We ran DFT-PBE on ordered SnSe₁.₅S₀.₅ in R3̄m, no. 166 and found that its average electron effective mass is 0.31 m_e.
When a Ti-on-Ta substitution in TaTe₄ (tantalum tetratelluride) in C2/c, no. 15 (site fraction 1/6) is calculated with DFT-PBE, the energy of substitution is -1.02 eV.
When 2H-niobium disulfide is calculated with DFT-r2SCAN, the electronic density of states near the Fermi level (within about 0.2 eV) is 0.844 states/eV per atom.
When the (010) surface of BiSb3SeTe5 in Cm (6.4 Å film) is calculated with r²SCAN+D3(BJ) (remark: doubtful: it includes the strain energy of another functional's geometry), the surface energy per unit area is 0.49 J/m².
When the (001) surface of RhO2 in P42/mnm (4.6 Å film) is calculated with SevenNet-l3i5 (machine-learned potential), the surface energy per unit area is 1.57 J/m².
We ran DFT-PBE on Sr₃CrN₃(0001) in P6₃/m, no. 176 (7.9 Å thick film) (remark: doubtful) and found that its average distance from each atom to its closest neighbor is 2.120 angstrom, its film thickness measured between the outermost atomic centers is 5.159 angstrom and its shortest interatomic distance is 1.726 angstrom.
When Mn₂Fe₂Co(010) in Cm, no. 8 (4.8 Å thick film) is calculated with DFT-PBEsol (remark: doubtful), the average distance from each atom to its closest neighbor is 2.354 angstrom, the film thickness measured between the outermost atomic centers is 3.682 angstrom and the shortest interatomic distance is 2.323 angstrom.
We ran DFT-PBEsol on a (100)-oriented surface of NbAs (niobium arsenide) in I4₁md, no. 109 (5.2 Å thick film) and found that its work function Φ is 4.61 eV.
We ran DFT-PBE on a Bi-on-Ni substitution in NiO (nickel oxide) in R3̄m, no. 166 (doped at 1 in 14, biaxially strained by -3% in the (0001) plane) and found that its lattice parameter along the a axis is 2.881 angstrom, its lattice parameter c is 7.856 angstrom, its doped-site bond distance d_avg, averaged over the 6 nearest neighbours is 2.318 angstrom and its relative variation of the volume per atom is 4.957 %.
We ran vdW-DF-cx on Fe substituting for Mo (site 2 of 2) in TiMo2NbS8 in P3m1 (1 in 6) (remark: doubtful: it includes the strain energy of another functional's geometry) and found that its energy of substitution is 2.84 eV.
We ran DFT-PBEsol on LiAgTa2Te6 in C2/m and found that its lattice parameter along the a axis is 15.27 angstrom, its lattice parameter b is 3.658 angstrom and its lattice parameter c is 8.840 angstrom.
We ran DFT-PBE on a (010)-oriented slab of K₂Au₂GeSe₄ (~10 Å thick, indexed on the ordered crystal's axes, outermost Se replaced by S) and found that its average distance from each atom to its closest neighbor is 2.568 angstrom, its geometric thickness (center to center of the outermost atoms) is 9.445 angstrom and its dNN between a substituted site and the rest of the film is 2.258 angstrom.
We ran PET-OMAD-S (machine-learned potential) on a neutral Ba monovacancy in BaSrZrNbO₆ in F4̄3m, no. 216 (40-atom supercell, referenced to the pure elements) and found that its formation energy is 2.23 eV.
When AlN (aluminum nitride) in Fm3̄m, no. 225 is calculated with DFT-HSE06, the calculated Eg is 5.97 eV. In the lab, AlN (hexagonal, P63mc) shows a band gap of 5.9 eV (293 K).
When neutral Zn on the W site in Ba₂ZnWO₆ (barium zinc tungstate) in Fm3̄m, no. 225 (40-atom supercell, referenced to the pure elements) is calculated with DFT-PBE (remark: doubtful: it includes the strain energy of another functional's geometry), the formation energy is 10.39 eV.
When YTaSi₂(010) in Pmc2₁, no. 26 (5.3 Å thick film) is calculated with DFT-PBEsol, the electronic density of states near the Fermi level (within about 0.2 eV) is 0.881 states/eV per atom.